According to MACE-MPA-0 (machine-learned potential), europium oxide chloride (R-3m, rhombohedral) (remark: without LO-TO splitting) has a highest phonon wavenumber at q = 0 (without LO–TO splitting) of 365 1/cm.
At the DFT (r2SCAN) level, Ti₂PdAu₃ (P4mm, tetragonal) (remark: without LO-TO splitting) shows a highest phonon wavenumber at q = 0 (without LO–TO splitting) of 262 1/cm.
According to DFT (PBEsol), TiMo₂Si₂C₅ (R3m, rhombohedral) (biaxially strained by -1% in the (0001) plane) (remark: without LO-TO splitting) has a highest phonon wavenumber at q = 0 (without LO–TO splitting) of 777 1/cm.
At the PET-MAD-S 1.6 (machine-learned potential) level, Lu₂GeMoO₈ (I-4, tetragonal) (remark: without LO-TO splitting) shows a highest phonon wavenumber at q = 0 (without LO–TO splitting) of 852 1/cm.
According to hybrid DFT (HSE06), beta-nickel monoaluminide (+4.5% [110]/[001] shear strain) (remark: without LO-TO splitting) has a highest phonon wavenumber at q = 0 (without LO–TO splitting) of 323 1/cm.
According to hybrid DFT (HSE06), HgBe2S2Se (R3m) (remark: without LO-TO splitting) has a highest phonon wavenumber at q = 0 (without LO–TO splitting) of 605 1/cm.
According to HSE06+D3, elemental fluorine (Cmce, orthorhombic) (remark: without LO-TO splitting) has a highest phonon wavenumber at q = 0 (without LO–TO splitting) of 1095 1/cm.
At the SOGGA level, TiNbP₂ (P-3m1, trigonal) (in the TiWP₂ lattice) (remark: without LO-TO splitting) shows a highest phonon wavenumber at q = 0 (without LO–TO splitting) of 436 1/cm.
At the DFT (PBEsol) level, CrMn₂Ni (P4/mmm, tetragonal) (-0.75% axial strain in the [100] direction) (remark: doubtful; without LO-TO splitting) shows a highest phonon wavenumber at q = 0 (without LO–TO splitting) of 291 1/cm.
At the DFT (r2SCAN) level, CdY₂Ag (Fm-3m, cubic) (remark: without LO-TO splitting) shows a highest phonon wavenumber at q = 0 (without LO–TO splitting) of 145 1/cm.
According to SevenNet-l3i5 (machine-learned potential), BaPdGe3 (I4mm) (remark: without LO-TO splitting) has a highest phonon wavenumber at q = 0 (without LO–TO splitting) of 180 1/cm.
At the DFT (r2SCAN) level, InGa₃P₂Bi₂ (Amm2, orthorhombic) (remark: without LO-TO splitting) shows a highest phonon wavenumber at q = 0 (without LO–TO splitting) of 312 1/cm.